formula  case  functional  remark  harmonic carbon–arsenic stretch constant for the 4 closest arsenic atoms [eV/Å²]
gallium monoarsenide (GaAs)  C<sub>Ga</sub> defect, charge state -1  HSE  from a small supercell, whose images affect the defect strongly; the force constants are rough  3.1